Calculated properties

crystal & case & theory & Hirshfeld charge on each SH group [e] & Hirshfeld charge on each CH2 group [e] \\
\hline
gaseous HSCH2CH2SH & name: 1,2-ethanedithiol & ωB97X-D3(BJ) & -0.01 & 0.01 \\